Computed values

| Formula | System | Method | Remark | Result |
|---|---|---|---|---|
| Ru(0001) covered by a quarter monolayer of hcp-hollow O in a (2×2) structure | band of the Si-O stretch of O bonded to three Ru and Si (mixed with the symmetric Ru-O stretch of O bonded to three Ru and Si; one mode per cell) at the reacting site after the step SiMe3(NMe2) → SiMe3* + NMe2*, slab model with a cell area of 1.0 nm² | GGA-PBEsol | not checked against measurements; the product may have lower forms | infrared intensity per cell for polarization perpendicular to the surface 44 km/mol |
| α-cristobalite SiO2(101) with 4.9 single silanols per nm² | band of the Si-O stretch of OH bonded to Si (the higher in wavenumber of 2 such; one mode per cell) at the reacting site after the step O-SiMe3* + SiH(NMe2)3 → O-SiH(NMe2)2* + SiMe3(NMe2) (earlier: SiMe3(NMe2) binds at O-H and loses NMe2 as HNMe2), 1.6 nm² cell | r²SCAN+rVV10 | not checked against measurements; the product may have lower forms | infrared intensity per cell for polarization perpendicular to the surface 130 km/mol |
| amorphous InGaZnO<sub>4</sub> with 6.9 OH/nm² | band of the W-F stretch of F bonded to W (the lower in wavenumber of 2 such; one mode per cell) at the reacting site after the step O-H* + O-WF5* → (O)2WF4* + HF (earlier: WF6 binds at O-H and loses F as HF), slab model with a cell area of 1.2 nm² | r²SCAN+rVV10 | not checked against measurements; one small patch, and a learned potential made the glass; the product may have lower forms | infrared intensity per cell for polarization perpendicular to the surface 17 km/mol |
| hydroxylated monoclinic HfO<sub>2</sub>(001) slab carrying 7.6 bridging OH groups per square nanometer | band of the bend of OH bonded to two Hf (the highest in wavenumber of 5 such; 3 modes per cell) at the reacting site before the step O-H* + HfCl4 → O-HfCl3* + HCl, slab model with a cell area of 1.1 nm² | rev-vdW-DF2 | not checked against measurements | infrared intensity per cell for polarization perpendicular to the surface 2.4 km/mol |
| adsorbate-free Ge(100) with tilted dimers in a p(2×2) arrangement | band of the skeletal bend at N bonded to two C, Ge and Hf (mixed with the skeletal bend at Ge bonded to three Ge and N; rock of CH3 bonded to C; the highest in wavenumber of 3 such; one mode per cell) at the reacting site after the step Hf(NEtMe)4 → Hf(NEtMe)3* + NEtMe*, slab model with a cell area of 1.3 nm² | GGA-PBEsol | not checked against measurements; another conformer than in r2SCAN+rVV10; the product may have lower forms; rough, from few k-points | infrared intensity per cell, sum of the two in-plane polarizations 120 km/mol |
| bare Rh(111) | band of the antisymmetric C-H stretch of CH3 bonded to C (mixed with the symmetric C-H stretch of CH2 bonded to C and Rh; the 2nd highest in wavenumber of 3 such; one mode per cell) at the reacting site after the step ZnEt2 → ZnEt* + Et*, 1.0 nm² cell | rev-vdW-DF2 | not checked against measurements; the product may have lower forms | infrared intensity per cell for polarization perpendicular to the surface 5.9 km/mol |
| bare AlN(10-10) | band of the antisymmetric deformation of CH3 bonded to N (mixed with the umbrella of CH3 bonded to N; 17 modes per cell) at the reacting site after the step Hf(NMe2)4 → Hf(NMe2)3* + NMe2*, 0.9 nm² cell | r²SCAN+rVV10 | not checked against measurements; the product may have lower forms | infrared intensity per cell for polarization perpendicular to the surface 22 km/mol |
| hydroxylated α-Al<sub>2</sub>O<sub>3</sub>(0001) (15.3 bridging OH/nm²) | band of the rock of CH3 bonded to Al (mixed with the bend of OH bonded to two Al; antisymmetric Al-C stretch of CH3 bonded to Al; the 3rd highest in wavenumber of 3 such; 7 modes per cell) at the reacting site after the step O-SiMe3* + Al2Me6 → O-Al2Me5* + SiMe4 (earlier: SiMe3(NMe2) binds at O-H and loses NMe2 as HNMe2), slab model with a cell area of 1.4 nm² | GGA-PBEsol | not checked against measurements; the product may have lower forms; less sure, as it couples to atoms that were held | infrared intensity per cell for polarization perpendicular to the surface 7.2 km/mol |
| clean Si<sub>0.5</sub>Ge<sub>0.5</sub>(001) with the 2×1 reconstruction | band of the rock of SiH2 bonded to C and Si (mixed with the motion of the slab's own bonds; Si-Si stretch of SiH2 bonded to C and Si; one mode per cell) at the reacting site after the step SiH3CH3(g) → SiH2CH3* + H* (at the two atoms of one dimer (bare Si and bare Si)), slab model with a cell area of 2.5 nm² | GGA-PBEsol | not checked against measurements; the product may have lower forms | infrared intensity per cell for polarization perpendicular to the surface 0.1 km/mol |
| Si(001)-(2×1):H surface (termination intact outside the sites involved) | band of the antisymmetric Ge-H stretch of GeH3 bonded to Ge (2 modes per cell) at the reacting site after the step Ge2H6(g) → Ge2H5* + H* (at the two atoms of one dimer (bare Si and bare Ge)), slab model with a cell area of 2.4 nm² | rev-vdW-DF2 | not checked against measurements; the product may have lower forms | infrared intensity per cell for polarization perpendicular to the surface 72 km/mol |
| Cu(111) (clean) | band of the C-H stretch of CH bonded to two C and Ru (5 modes per cell) at the reacting site after the step RuCp2 → Ru(C5H5)* + C5H5*, slab model with a cell area of 0.9 nm² | r²SCAN+rVV10 | not checked against measurements; the product may have lower forms | infrared intensity per cell for polarization perpendicular to the surface 1.7 km/mol |
| Mo(110) (clean) | band of the rock of CH3 bonded to Si (mixed with the rock of CH3 bonded to Mo and Si; the lower in wavenumber of 2 such; one mode per cell) at the reacting site after the step SiMe3(NMe2) → SiMe3* + NMe2*, slab model with a cell area of 1.1 nm² | r²SCAN+rVV10 | not checked against measurements; the product may have lower forms | infrared intensity per cell for polarization perpendicular to the surface 0.8 km/mol |
| bare m-ZrO<sub>2</sub>(-111) | band of the Mo-O stretch of O bonded to Mo and Zr (the lower in wavenumber of 2 such; one mode per cell) at the reacting site after the step MoO2Cl2 → MoO2Cl* + Cl*, slab model with a cell area of 1.3 nm² | rev-vdW-DF2 | not checked against measurements; the product may have lower forms | infrared intensity per cell for polarization perpendicular to the surface 19 km/mol |
| β-Si<sub>3</sub>N<sub>4</sub>(0001) with 6.0 NH<sub>2</sub>/nm² and 6.0 NH/nm² | band of the skeletal bend at Si bonded to C, N and two O (mixed with the skeletal bend at C bonded to two C and Si; skeletal bend at CH bonded to two C; the 2nd highest in wavenumber of 3 such; one mode per cell) at the reacting site after the step N-H* + SiPh(OMe)3 → N-SiPh(OMe)2* + MeOH, slab model with a cell area of 1.5 nm² | GGA-PBEsol | not checked against measurements; the product may have lower forms; less sure, as it couples to atoms that were held | infrared intensity per cell for polarization perpendicular to the surface 28 km/mol |
| bare hexagonal La2O3(0001) | band of the C-H stretch of CH3 bonded to N (the 2nd highest in wavenumber of 3 such; one mode per cell) at the reacting site after the step SiMe3(NMe2) → SiMe3* + NMe2*, 1.2 nm² cell | GGA-PBEsol | not checked against measurements; the product may have lower forms | infrared intensity per cell for polarization perpendicular to the surface 0.1 km/mol |
| Al(111) (clean) | band of the Al-F stretch of F bonded to Al and Mo (mixed with the Mo-F stretch of F bonded to Mo; the higher in wavenumber of 2 such; one mode per cell) at the reacting site after the step MoF6 → MoF5* + F*, slab model with a cell area of 1.1 nm² | rev-vdW-DF2 | not checked against measurements; the product may have lower forms | infrared intensity per cell for polarization perpendicular to the surface 0.7 km/mol |
| bare InP(110) | band of the antisymmetric C-H stretch of CH3 bonded to N (the higher in wavenumber of 2 such; 2 modes per cell) at the reacting site after the step SiMe3(NMe2) → SiMe3* + NMe2*, 1.5 nm² cell | GGA-PBEsol | not checked against measurements; the product may have lower forms; rough, from few k-points | infrared intensity per cell, sum of the two in-plane polarizations 54 km/mol |
| Ir(111) (clean) | band of the antisymmetric deformation of CH3 bonded to N (the lower in wavenumber of 2 such; 2 modes per cell) at the reacting site before the step SiMe3* → SiMe2* + Me* (earlier: SiMe3(NMe2) dissociates at its bond to NMe2), slab model with a cell area of 1.0 nm² | rev-vdW-DF2 | not checked against measurements | infrared intensity per cell for polarization perpendicular to the surface 0.4 km/mol |
| bare GaAs(110) | band of the rock of CH3 bonded to N (the lower in wavenumber of 2 such; 3 modes per cell) at the reacting site after the step SiMe3(NMe2) → SiMe3* + NMe2*, slab model with a cell area of 1.4 nm² | rev-vdW-DF2 | not checked against measurements; the product may have lower forms | infrared intensity per cell for polarization perpendicular to the surface 1.3 km/mol |